transition-state theory on rev-vdW-DF2//r²SCAN+rVV10 run on adsorbate-free Si(001)-(2×1) strained biaxially by +3.0% in the surface plane, reaction GeH4(g) → GeH3* + H* (dissociative adsorption) at the two atoms of one dimer (bare Si and bare Si), lateral cell area of 2.51 nm² (remark: r2SCAN+rVV10 missed its lab check on barriers) finished: log₁₀ of the rate of crossing the barrier from the gas, per free site, in s⁻¹, at p = 1 Torr and T = 400 °C = 3.2, log₁₀ of the rate of crossing the barrier from the gas, per free site, in s⁻¹, at p = 1 Torr and T = 600 °C = 3.2, log₁₀ of the rate of crossing the barrier from the gas, per free site, in s⁻¹, at p = 1 Torr and T = 800 °C = 3.2, log₁₀ of the rate of crossing the barrier from the gas, per free site, in s⁻¹, at p = 1 Torr and T = 1000 °C = 3.2, log₁₀ of the first-order rate constant for reaction from the adsorbed state, in s⁻¹, at 400 °C = 10.0, log₁₀ of the first-order rate constant for reaction from the adsorbed state, in s⁻¹, at 600 °C = 10.5
transition-state theory on r²SCAN+rVV10 run on low-cristobalite SiO2(101) carrying 4.9 single silanol (≡Si–OH) sites per nm², etch step (*O)2HfF2 + H2O(g) → (*O)HfF2(OH) + *OH (H2O breaking the Hf-O back bond; once the site has reacted with 1 HF; Hf in place of the reacting Si atom; the site also has a dative bond to *OH), 1.63 nm² slab model (remark: this method missed its lab check on barriers) finished: base-10 logarithm of the reaction rate in s⁻¹ per unoccupied site, starting from the gaseous reactant at 1 Torr and 250 °C = 2.5, base-10 logarithm of the reaction rate in s⁻¹ per unoccupied site, starting from the gaseous reactant at 1 Torr and 600 °C = 2.4, base-10 logarithm of the first-order rate constant in s⁻¹ for reaction of the adsorbed reactant at 25 °C = -3.0, base-10 logarithm of the first-order rate constant in s⁻¹ for reaction of the adsorbed reactant at 250 °C = 3.6, base-10 logarithm of the first-order rate constant in s⁻¹ for reaction of the adsorbed reactant at 600 °C = 7.1